PET-OMat-S (machine-learned potential) run on Al1 B5 N3 P3 [P3m1] (remark: doubtful: it includes the strain energy of another functional's geometry) finished: formation energy from the elements = 0.14 eV/atom